Simulation summary

We ran HSE06 on the (11-20) surface of rhombohedral TiTaNb2C3 (R3m, #160) (d_slab = 6.2 Å) and found that its work function is 3.4 eV.
When the (10-11) surface of hexagonal CaPt6B2 (P6/mmm, #191) (d_slab = 7.2 Å) is calculated with r2SCAN, the work function is 5.0 eV.